amorphous In-Zn-O with In:Zn = 1:1, O atom (bonded to 3 In and 1 Zn; to 2 In and 1 Zn without the defect; 3.60 Å from the defect) at an O vacancy with one H 2.3 Å away (charge -1; as H on metal; the missing O was bonded to 1 In and 3 Zn; the metals nearest to the vacant site are In at 1.9 Å, Zn at 2.0 Å, Zn at 2.2 Å, Zn at 2.2 Å and In at 3.0 Å) | r2SCAN (remark: not checked against measurements; a learned potential made the glass; it may ionize in a larger cell; metals trap two of the electrons, and in HSE06 such forms are almost never as stable as charge +1; without the cell's charged background, about 0.2 eV higher per unit of positive charge; with the core hole its sign may differ) | O 1s binding energy shift without final-state effects, relative to the O average in the defect-free film: 0.27 eV | O 1s BE shift (initial state only, same atom, defective minus pristine): 0.20 eV
amorphous In-Zn oxide (In:Zn = 2:1), O atom (neighbours Zn at 1.88 Å (which has 4 O), In at 2.09 Å (5 O), In at 2.13 Å (6 O); 3.49 Å from the defect) at an O vacancy (charge +2; the missing O was bonded to 3 In; nearest metals In at 2.1 Å, In at 2.5 Å, In at 2.8 Å, Zn at 3.0 Å and Zn at 3.3 Å) | r2SCAN (remark: not checked against measurements; a learned potential made the glass; includes a lasting rearrangement of the glass; without the cell's charged background, about 0.2 eV higher per unit of positive charge; with the core hole its sign may differ) | O 1s binding energy shift without final-state effects, relative to the O average in the defect-free film: -0.26 eV | O 1s BE shift (initial state only, same atom, defective minus pristine): -0.49 eV
amorphous In-Zn-O with In:Zn = 5:1, O atom (bonded to 3 In; 2.86 Å from the defect) at interstitial H (charge -1; as a hydroxyl; nearest metals In at 2.6 Å, In at 2.6 Å, In at 2.7 Å, Zn at 2.9 Å and In at 2.9 Å) | r2SCAN (remark: not checked against measurements; a learned potential made the glass; it may ionize in a larger cell; metals trap two of the electrons, and in HSE06 such forms are almost never as stable as charge +1; includes a lasting rearrangement of the glass; without the cell's charged background, about 0.2 eV higher per unit of positive charge; with the core hole its sign may differ) | O 1s binding energy shift without final-state effects, relative to the O average in the defect-free film: -0.08 eV | O 1s BE shift (initial state only, same atom, defective minus pristine): -0.24 eV
amorphous indium gallium zinc oxide with an atomic ratio of In:Ga:Zn = 2:3:1, O atom (bonded to 1 In and 2 Ga; 2.80 Å from the defect) at an O vacancy holding one H (charge +1; as H on metal; the missing O was bonded to 2 Ga and 1 Zn; nearest metals Ga at 1.7 Å, Zn at 2.2 Å, Ga at 2.2 Å, Zn at 2.8 Å and Ga at 3.2 Å) | r2SCAN (remark: not checked against measurements; a learned potential made the glass; includes a lasting rearrangement of the glass; without the cell's charged background, about 0.2 eV higher per unit of positive charge; with the core hole its sign may differ) | O 1s binding energy shift without final-state effects, relative to the O average in the defect-free film: 0.43 eV | O 1s BE shift (initial state only, same atom, defective minus pristine): 0.37 eV
amorphous indium gallium zinc oxide with an atomic ratio of In:Ga:Zn = 2:1:3, O atom (bonded to 2 In, 1 Ga and 1 Zn; 3.64 Å from the defect) at interstitial H (charge +1; as a hydroxyl; nearest metals Zn at 2.6 Å, Ga at 2.8 Å, In at 2.8 Å, In at 2.8 Å and Ga at 2.9 Å) | r2SCAN (remark: not checked against measurements; a learned potential made the glass; includes a lasting rearrangement of the glass; without the cell's charged background, about 0.2 eV higher per unit of positive charge; with the core hole its sign may differ) | O 1s binding energy shift without final-state effects, relative to the O average in the defect-free film: -0.37 eV | O 1s BE shift (initial state only, same atom, defective minus pristine): -0.33 eV
amorphous InGaZnO4 (cooled at 270 K/ps), O atom (bonded to 3 Zn; to 1 In and 3 Zn without the defect; 2.92 Å from the defect) at an O vacancy with one H 3.5 Å away (charge -1; as H on metal; the missing O was bonded to 1 In and 3 Zn; the metals nearest to the vacant site are In at 1.6 Å, In at 1.8 Å, Zn at 2.0 Å, Zn at 3.6 Å and In at 3.9 Å) | r2SCAN (remark: not checked against measurements; a learned potential made the glass; metals trap two of the electrons, and in HSE06 such forms are almost never as stable as charge +1; includes a lasting rearrangement of the glass; without the cell's charged background, about 0.2 eV higher per unit of positive charge; with the core hole its sign may differ) | O 1s binding energy shift without final-state effects, relative to the O average in the defect-free film: -0.59 eV | O 1s BE shift (initial state only, same atom, defective minus pristine): -0.82 eV
amorphous In-Ga-Zn oxide (In:Ga:Zn = 1:4:1), O atom (bonded to 1 In, 1 Ga and 1 Zn; 2.80 Å from the defect) at interstitial H (charge -1; as H on metal; nearest metals In at 1.9 Å, In at 2.1 Å, Ga at 2.8 Å, In at 3.0 Å and Ga at 3.0 Å) | r2SCAN (remark: not checked against measurements; a learned potential made the glass; usually not the lowest form at this charge; without the cell's charged background, about 0.2 eV higher per unit of positive charge; with the core hole its sign may differ) | O 1s binding energy shift without final-state effects, relative to the O average in the defect-free film: -0.39 eV | O 1s BE shift (initial state only, same atom, defective minus pristine): -0.22 eV
amorphous indium gallium zinc oxide with an atomic ratio of In:Ga:Zn = 3:1:2, O atom (bonded to 2 In and 2 Zn; 2.83 Å from the defect) at two interstitial H from a split H2 (charge 0; as one H on metal and a hydroxyl; the metals nearest to either H are Zn at 1.6 Å, Zn at 1.9 Å, Ga at 2.3 Å, Zn at 2.5 Å and In at 2.7 Å) | r2SCAN (remark: not checked against measurements; a learned potential made the glass; includes a lasting rearrangement of the glass; with the core hole its sign may differ) | O 1s binding energy shift without final-state effects, relative to the O average in the defect-free film: -0.16 eV | O 1s BE shift (initial state only, same atom, defective minus pristine): -0.20 eV
amorphous In-Zn oxide (In:Zn = 1:2), O atom (neighbours Zn at 1.97 Å (which has 4 O), Zn at 1.98 Å (4 O), Zn at 1.99 Å (5 O), In at 2.20 Å (5 O); 2.56 Å from the defect) at interstitial H (charge -1; as H on metal; nearest metals Zn at 1.8 Å, In at 1.9 Å, In at 2.3 Å, Zn at 2.8 Å and Zn at 3.2 Å) | r2SCAN (remark: not checked against measurements; a learned potential made the glass; usually not the lowest form at this charge; includes a lasting rearrangement of the glass; without the cell's charged background, about 0.2 eV higher per unit of positive charge; with the core hole its sign may differ) | O 1s binding energy shift without final-state effects, relative to the O average in the defect-free film: 0.05 eV | O 1s BE shift (initial state only, same atom, defective minus pristine): -0.41 eV
amorphous Ga-Zn oxide (Ga:Zn = 5:1), O atom (bonded to 2 Ga and 1 Zn; 3.66 Å from the defect) at an O vacancy holding one H (charge -1; as H on metal; the missing O was bonded to 3 Ga; nearest metals Ga at 1.6 Å, Ga at 2.1 Å, Ga at 2.2 Å, Zn at 3.2 Å and Ga at 3.6 Å) | r2SCAN (remark: not checked against measurements; a learned potential made the glass; metals trap two of the electrons; without the cell's charged background, about 0.2 eV higher per unit of positive charge; with the core hole its sign may differ) | O 1s binding energy shift without final-state effects, relative to the O average in the defect-free film: -0.30 eV | O 1s BE shift (initial state only, same atom, defective minus pristine): -0.17 eV
amorphous indium gallium zinc oxide with an atomic ratio of In:Ga:Zn = 3:1:1, O atom (bonded to 1 In, 2 Ga and 1 Zn; 2.80 Å from the defect) at an O vacancy (charge 0; the missing O was bonded to 2 In, 1 Ga and 1 Zn; nearest metals Ga at 1.4 Å, In at 2.0 Å, In at 2.2 Å, Zn at 2.6 Å and Ga at 3.2 Å) | r2SCAN (remark: not checked against measurements; a learned potential made the glass; it may ionize in a larger cell; with the core hole its sign may differ) | O 1s binding energy shift without final-state effects, relative to the O average in the defect-free film: 0.11 eV | O 1s BE shift (initial state only, same atom, defective minus pristine): -0.11 eV
amorphous In-Zn-O with In:Zn = 1:3, O atom (bonded to 2 In and 1 Zn; 2.75 Å from the defect) at interstitial H (charge -1; as H on metal; nearest metals Zn at 1.6 Å, In at 1.9 Å, Zn at 2.7 Å, Zn at 3.0 Å and Zn at 3.1 Å) | r2SCAN (remark: not checked against measurements; a learned potential made the glass; usually not the lowest form at this charge; without the cell's charged background, about 0.2 eV higher per unit of positive charge; with the core hole its sign may differ) | O 1s binding energy shift without final-state effects, relative to the O average in the defect-free film: -0.22 eV | O 1s BE shift (initial state only, same atom, defective minus pristine): 0.06 eV
amorphous In-Ga-O with In:Ga = 3:1, O atom (bonded to 2 In and 1 Ga; 2.62 Å from the defect) at interstitial H (charge -1; as a hydroxyl; nearest metals Ga at 2.3 Å, In at 2.4 Å, Ga at 2.6 Å, In at 2.6 Å and In at 3.4 Å) | r2SCAN (remark: not checked against measurements; a learned potential made the glass; it may ionize in a larger cell; metals trap two of the electrons, and in HSE06 such forms are almost never as stable as charge +1; without the cell's charged background, about 0.2 eV higher per unit of positive charge; with the core hole its sign may differ) | O 1s binding energy shift without final-state effects, relative to the O average in the defect-free film: 0.14 eV | O 1s BE shift (initial state only, same atom, defective minus pristine): 0.00 eV
amorphous indium gallium zinc oxide with an atomic ratio of In:Ga:Zn = 3:2:1, O atom (bonded to 3 In and 1 Ga; 3.39 Å from the defect) at an O vacancy holding one H (charge -1; as H on metal; the missing O was bonded to 2 In and 2 Ga; nearest metals Ga at 1.6 Å, In at 2.1 Å, Ga at 2.2 Å, In at 2.8 Å and Zn at 3.4 Å) | r2SCAN (remark: not checked against measurements; a learned potential made the glass; it may ionize in a larger cell; metals trap two of the electrons, and in HSE06 such forms are almost never as stable as charge +1; without the cell's charged background, about 0.2 eV higher per unit of positive charge; with the core hole its sign may differ) | O 1s binding energy shift without final-state effects, relative to the O average in the defect-free film: 0.30 eV | O 1s BE shift (initial state only, same atom, defective minus pristine): 0.07 eV
amorphous Ga-Zn oxide (Ga:Zn = 1:1), O atom (bonded to 2 Ga and 1 Zn; 2.76 Å from the defect) at an O vacancy holding one H (charge +1; as H on metal; the missing O was bonded to 2 Ga and 1 Zn; nearest metals Ga at 1.8 Å, Ga at 2.7 Å, Zn at 3.0 Å, Zn at 3.5 Å and Ga at 3.6 Å) | r2SCAN (remark: not checked against measurements; a learned potential made the glass; without the cell's charged background, about 0.2 eV higher per unit of positive charge; with the core hole its sign may differ) | O 1s binding energy shift without final-state effects, relative to the O average in the defect-free film: 0.07 eV | O 1s BE shift (initial state only, same atom, defective minus pristine): -0.13 eV
amorphous indium gallium zinc oxide with an atomic ratio of In:Ga:Zn = 2:1:2, O atom (bonded to 3 In and 1 Zn; 3.95 Å from the defect) at interstitial H (charge -1; as H on metal; nearest metals Zn at 1.6 Å, In at 1.9 Å, Ga at 3.4 Å, Zn at 3.5 Å and Zn at 3.5 Å) | r2SCAN (remark: not checked against measurements; a learned potential made the glass; usually not the lowest form at this charge; without the cell's charged background, about 0.2 eV higher per unit of positive charge; with the core hole its sign may differ) | O 1s binding energy shift without final-state effects, relative to the O average in the defect-free film: 0.08 eV | O 1s BE shift (initial state only, same atom, defective minus pristine): -0.01 eV
amorphous Ga-Zn-O with Ga:Zn = 2:1, O atom (bonded to 2 Ga and 1 Zn; 3.51 Å from the defect) at interstitial H (charge +1; as a hydroxyl; nearest metals Zn at 2.4 Å, Ga at 2.5 Å, Ga at 2.8 Å, Ga at 2.8 Å and Ga at 2.9 Å) | r2SCAN (remark: not checked against measurements; a learned potential made the glass; includes a lasting rearrangement of the glass; without the cell's charged background, about 0.2 eV higher per unit of positive charge; with the core hole its sign may differ) | O 1s binding energy shift without final-state effects, relative to the O average in the defect-free film: -0.66 eV | O 1s BE shift (initial state only, same atom, defective minus pristine): -0.03 eV
amorphous In-Ga-Zn oxide (In:Ga:Zn = 1:3:6), O atom (bonded to 1 Ga and 2 Zn; 3.14 Å from the defect) at an O vacancy holding one H (charge +1; as H on metal; the missing O was bonded to 1 Ga and 3 Zn; nearest metals Zn at 1.6 Å, Ga at 2.3 Å, Zn at 2.5 Å, Ga at 3.0 Å and Zn at 3.2 Å) | r2SCAN (remark: not checked against measurements; a learned potential made the glass; without the cell's charged background, about 0.2 eV higher per unit of positive charge; with the core hole its sign may differ) | O 1s binding energy shift without final-state effects, relative to the O average in the defect-free film: -0.09 eV | O 1s BE shift (initial state only, same atom, defective minus pristine): -0.14 eV
amorphous In-Ga-Zn oxide (In:Ga:Zn = 1:1:4), O atom (bonded to 1 In, 1 Ga and 1 Zn; 2.55 Å from the defect) at interstitial H (charge -1; as H on metal; nearest metals Zn at 1.8 Å, Ga at 1.8 Å, Zn at 2.2 Å, Zn at 2.5 Å and Zn at 2.7 Å) | r2SCAN (remark: not checked against measurements; a learned potential made the glass; usually not the lowest form at this charge; without the cell's charged background, about 0.2 eV higher per unit of positive charge; with the core hole its sign may differ) | O 1s binding energy shift without final-state effects, relative to the O average in the defect-free film: -0.27 eV | O 1s BE shift (initial state only, same atom, defective minus pristine): -0.15 eV
amorphous In-Ga-O with In:Ga = 1:2, O atom (bonded to 2 In and 1 Ga; to 3 In and 1 Ga without the defect; 2.45 Å from the defect) at an O vacancy holding one H (charge +1; as H on metal; the missing O was bonded to 2 In and 2 Ga; nearest metals Ga at 1.9 Å, In at 2.1 Å, In at 2.3 Å, Ga at 2.5 Å and Ga at 3.7 Å) | r2SCAN (remark: not checked against measurements; a learned potential made the glass; the structure isn't a minimum in HSE06; without the cell's charged background, about 0.2 eV higher per unit of positive charge; with the core hole its sign may differ) | O 1s binding energy shift without final-state effects, relative to the O average in the defect-free film: -0.12 eV | O 1s BE shift (initial state only, same atom, defective minus pristine): 0.20 eV
amorphous Ga-Zn-O with Ga:Zn = 1:2, O atom (bonded to 1 Ga and 3 Zn; 2.55 Å from the defect) at an O vacancy holding one H (charge +1; as H on metal; the missing O was bonded to 2 Ga and 1 Zn; nearest metals Zn at 1.9 Å, Ga at 2.0 Å, Ga at 2.4 Å, Zn at 3.2 Å and Ga at 3.3 Å) | r2SCAN (remark: not checked against measurements; a learned potential made the glass; without the cell's charged background, about 0.2 eV higher per unit of positive charge; with the core hole its sign may differ) | O 1s binding energy shift without final-state effects, relative to the O average in the defect-free film: -0.16 eV | O 1s BE shift (initial state only, same atom, defective minus pristine): -0.07 eV
amorphous indium gallium zinc oxide with an atomic ratio of In:Ga:Zn = 4:1:1, O atom (bonded to 1 In, 1 Ga and 2 Zn; 2.77 Å from the defect) at an O vacancy with one H 2.6 Å away (charge -1; as H on metal; the missing O was bonded to 3 In and 1 Zn; the metals nearest to the vacant site are Ga at 1.7 Å, In at 1.7 Å, In at 2.5 Å, In at 2.9 Å and Zn at 3.2 Å) | r2SCAN (remark: not checked against measurements; a learned potential made the glass; metals trap two of the electrons, and in HSE06 such forms are almost never as stable as charge +1; without the cell's charged background, about 0.2 eV higher per unit of positive charge; with the core hole its sign may differ) | O 1s binding energy shift without final-state effects, relative to the O average in the defect-free film: -0.17 eV | O 1s BE shift (initial state only, same atom, defective minus pristine): -0.06 eV
amorphous In-Ga-O with In:Ga = 2:1, O atom (bonded to 3 In and 1 Ga; 3.86 Å from the defect) at an O vacancy (charge 0; the missing O was bonded to 2 In and 1 Ga; nearest metals In at 1.7 Å, Ga at 1.9 Å, In at 2.4 Å, In at 3.4 Å and In at 3.4 Å) | r2SCAN (remark: not checked against measurements; a learned potential made the glass; it may ionize in a larger cell; with the core hole its sign may differ) | O 1s binding energy shift without final-state effects, relative to the O average in the defect-free film: -0.38 eV | O 1s BE shift (initial state only, same atom, defective minus pristine): 0.11 eV
amorphous indium gallium zinc oxide with an atomic ratio of In:Ga:Zn = 2:1:1, O atom (bonded to 3 In and 1 Zn; 3.30 Å from the defect) at an O vacancy with one H 2.3 Å away (charge -1; as H on metal; the missing O was bonded to 1 In and 2 Ga; the metals nearest to the vacant site are Ga at 1.7 Å, In at 1.7 Å, Ga at 2.2 Å, Zn at 3.2 Å and In at 3.2 Å) | r2SCAN (remark: not checked against measurements; a learned potential made the glass; it may ionize in a larger cell; metals trap two of the electrons, and in HSE06 such forms are almost never as stable as charge +1; without the cell's charged background, about 0.2 eV higher per unit of positive charge; with the core hole its sign may differ) | O 1s binding energy shift without final-state effects, relative to the O average in the defect-free film: 0.14 eV | O 1s BE shift (initial state only, same atom, defective minus pristine): 0.00 eV
amorphous Ga-Zn-O with Ga:Zn = 1:5, O atom (bonded to 1 Ga and 3 Zn; 3.83 Å from the defect) at interstitial H (charge +1; as a hydroxyl; nearest metals Zn at 2.4 Å, Zn at 2.5 Å, Zn at 2.6 Å, Zn at 2.6 Å and Ga at 2.8 Å) | r2SCAN (remark: not checked against measurements; a learned potential made the glass; without the cell's charged background, about 0.2 eV higher per unit of positive charge; with the core hole its sign may differ) | O 1s binding energy shift without final-state effects, relative to the O average in the defect-free film: 0.44 eV | O 1s BE shift (initial state only, same atom, defective minus pristine): 0.10 eV
amorphous In-Ga oxide (In:Ga = 1:5), O atom (bonded to 3 Ga; 4.00 Å from the defect) at an O vacancy holding one H (charge +1; as H on metal; the missing O was bonded to 4 Ga; nearest metals Ga at 1.9 Å, Ga at 2.2 Å, Ga at 2.3 Å, Ga at 2.5 Å and Ga at 3.3 Å) | r2SCAN (remark: not checked against measurements; a learned potential made the glass; without the cell's charged background, about 0.2 eV higher per unit of positive charge; with the core hole its sign may differ) | O 1s binding energy shift without final-state effects, relative to the O average in the defect-free film: -0.68 eV | O 1s BE shift (initial state only, same atom, defective minus pristine): 0.29 eV
amorphous In-Ga-Zn oxide (In:Ga:Zn = 4:2:3), O atom (neighbours In at 2.11 Å (which has 5 O), In at 2.11 Å (5 O), In at 2.12 Å (5 O); 2.59 Å from the defect) at an O vacancy (charge +2; the missing O was bonded to 4 In; nearest metals In at 2.3 Å, In at 2.5 Å, In at 2.6 Å, Zn at 3.2 Å and In at 3.4 Å) | r2SCAN (remark: not checked against measurements; a learned potential made the glass; without the cell's charged background, about 0.2 eV higher per unit of positive charge; with the core hole its sign may differ) | O 1s binding energy shift without final-state effects, relative to the O average in the defect-free film: -0.03 eV | O 1s BE shift (initial state only, same atom, defective minus pristine): 0.37 eV